crystal	symmetry	measured	method	calculated band gap [eV]
SrPt3Be2	No. 191	-	r2SCAN	0.0
Li2TeO3	Cc	-	r2SCANh	4.5
Ta3Co	Fm-3m	-	PBE	0.0
MoN	No. 166	MoN (hexagonal, ordered, P63mc): band gap = 0 eV (a metal, no gap)	r2SCAN	0.0